{"formula": "MgRhZn", "sg": "I4mm, no. 107", "case": "gallium on the zinc site, 1 in 9", "xc": "r²SCAN", "a [Å]": 3.117, "c-axis lattice parameter [Å]": 9.239, "doped-site bond distance d_avg, averaged over the 14 nearest neighbours [Å]": 2.857, "ΔV/V (per-atom volumes) [%]": 0.406}
{"formula": "γ′-Ni3Al", "sg": "Pm-3m", "case": "Fe substituting for Al, 25% Fe", "xc": "r²SCAN", "a [Å]": 3.523, "doped-site bond distance d_avg, averaged over the 12 nearest neighbours [Å]": 2.484, "ΔV/V (per-atom volumes) [%]": -0.258}
{"formula": "MgSc2B6", "sg": "P6/mmm", "xc": "r²SCAN", "a [Å]": 5.405, "c-axis lattice parameter [Å]": 3.518, "mass density [g/cm3]": 3.341, "average nearest-neighbor distance [Å]": 2.029, "minimum nearest-neighbour distance [Å]": 1.784}
{"formula": "RbMnO6I", "sg": "P312", "xc": "r²SCAN", "a [Å]": 5.034, "c-axis lattice parameter [Å]": 6.395}
{"formula": "HfTiAsP", "sg": "P-3m1, no. 164", "case": "antimony on the arsenic site, 1 in 8", "xc": "r²SCAN", "a [Å]": 3.655, "c-axis lattice parameter [Å]": 12.26, "doped-site bond distance d_avg, averaged over the 6 nearest neighbours [Å]": 2.808, "ΔV/V (per-atom volumes) [%]": 1.283}
{"formula": "Ag6GaSn", "sg": "P4/mmm", "case": "Pb substituting for Ag (next to 8 Ag and 4 Ga), 1 in 24", "xc": "r²SCAN", "a [Å]": 4.216, "c-axis lattice parameter [Å]": 8.268, "doped-site bond distance d_avg, averaged over the 12 nearest neighbours [Å]": 3.031, "ΔV/V (per-atom volumes) [%]": 2.723}
{"formula": "Bi3SbS3Te3", "sg": "Cm, no. 8", "xc": "rVV10", "a [Å]": 7.373, "b-axis length [Å]": 4.258, "c-axis lattice parameter [Å]": 19.72}
{"formula": "ordered Si0.5Sn0.5", "sg": "P3m1, no. 156", "case": "phosphorus on the tin site (site 1 of 4), 1 in 16", "xc": "r²SCAN", "a [Å]": 4.234, "c-axis lattice parameter [Å]": 13.73, "doped-site bond distance d_avg, averaged over the 4 nearest neighbours [Å]": 2.403, "ΔV/V (per-atom volumes) [%]": -1.871}
{"formula": "Mo4CoGaS8", "sg": "F-43m, no. 216", "xc": "r²SCAN", "a [Å]": 9.906, "mass density [g/cm3]": 5.254, "average nearest-neighbor distance [Å]": 2.231, "average S nearest-neighbor distance [Å]": 2.195}
{"formula": "ordered AlAs0.5Sb0.5", "sg": "Pm, no. 6", "case": "zinc on the aluminum site (site 1 of 6), 1 in 12", "xc": "r²SCAN", "a [Å]": 7.290, "b-axis length [Å]": 4.118, "c-axis lattice parameter [Å]": 10.36, "doped-site bond distance d_avg, averaged over the 4 nearest neighbours [Å]": 2.544, "ΔV/V (per-atom volumes) [%]": -0.671}
{"formula": "TiCuAl", "sg": "Imma, no. 74", "case": "gallium on the aluminum site, 1 in 12", "xc": "r²SCAN", "a [Å]": 4.946, "b-axis length [Å]": 5.074, "c-axis lattice parameter [Å]": 6.910, "doped-site bond distance d_avg, averaged over the 6 nearest neighbours [Å]": 2.501, "ΔV/V (per-atom volumes) [%]": -0.174}
{"formula": "ZrGeO4", "sg": "I41/a, no. 88", "lab value": "a = 4.87, c = 10.57 Å (scheelite type)", "xc": "HSE06", "a [Å]": 4.862, "c-axis lattice parameter [Å]": 10.55, "mass density [g/cm3]": 6.067, "average nearest-neighbor distance [Å]": 1.830, "Zr–neighbour distance averaged over the 8 closest atoms [Å]": 2.203}